We ran optB88-vdW on a sheet of HfZrSnS$_{6}$ (space group R3) (3-layer stack) and found that its ionization potential is 6.91 eV.
When a (110) slab of Bi$_{2}$Si$_{2}$O$_{7}$ (space group C2/m) (11.1 Å thick film) is calculated with DFT-PBEsol, the ionization potential is 6.30 eV.
We ran DFT (LDA) on a (100) slab of K$_{2}$HgSeTe (space group P2$_{1}$/m) (15.9 Å thick film) and found that its ionization potential is 3.91 eV.
When a (100) slab of Bi$_{2}$Se$_{2}$Te (space group Immm) (10.6 Å thick film) is calculated with optB88-vdW, the ionization potential is 5.15 eV.
When a (110) slab of Sr$_{3}$BeN$_{2}$O (space group P4/mmm) (5.3 Å thick film) is calculated with r2SCAN+rVV10, the ionization potential is 2.77 eV.
When a (110) slab of Rb$_{2}$TeO$_{2}$F$_{4}$ (space group C2/m) (10.4 Å thick film) is calculated with DFT-HSE06, the ionization potential is 6.95 eV.
We ran DFT (LDA) on a (010) slab of Ba$_{2}$CN$_{2}$Br$_{2}$ (space group C2/m) (11.5 Å thick film) and found that its ionization potential is 4.92 eV.
We ran r2SCAN+D3(BJ) on a sheet of NiO$_{2}$ (space group P6$_{3}$mc) (3-layer stack) and found that its ionization potential is 8.50 eV.